{"compound": "zinc-blende SiGe", "space_group": "#216", "system": "V(Si)–F(i) complex, ordered-alloy cell, N↑ − N↓ equivalent to 0 μB with defect charge +1 and 1 μB with defect charge 0", "method": "r2SCAN meta-GGA", "remark": "the same atoms are lower as another defect", "generalised configuration coordinate offset ΔQ between the +1 and 0 charge states [amu^½ Å]": 2.99, "maximum displacement of any atom between the q = +1 and q = 0 geometries [Å]": 0.33}
{"compound": "α-aluminium oxide", "system": "point defect Se(O), net spin 1 μB at charge +3 and 0 μB at charge +2, in a metastable form at charge +3 and +2", "method": "DD-r2SCAN", "remark": "one charge is never the lowest (negative U)", "generalised configuration coordinate offset ΔQ between the +3 and +2 charge states [amu^½ Å]": 8.71, "maximum displacement of any atom between the q = +3 and q = +2 geometries [Å]": 0.97}
{"compound": "N vacancy near the Si3N4/polar-Al0.25Ga0.75N interfaces", "system": "5.3 Å deep in a-Si3N4 on N-face Al0.25Ga0.75N (000-1), interface 2, 3 Si neighbours", "method": "HSE06 hybrid DFT", "remark": "one site in one model; includes a wider rearrangement of the stack; this method missed its lab check; includes rebonding", "mass-weighted structural difference between the equilibrium geometries in charge states +1 and -1 [amu^½ Å]": 18.5}
{"compound": "alpha-quartz SiO2", "space_group": "P3221", "system": "Fe on Si's site, net spin 4 μB at charge 0 and 5 μB at charge -1, in a metastable form at charge -1", "method": "DD-r2SCAN", "generalised configuration coordinate offset ΔQ between the 0 and -1 charge states [amu^½ Å]": 2.70, "maximum displacement of any atom between the q = 0 and q = -1 geometries [Å]": 0.26}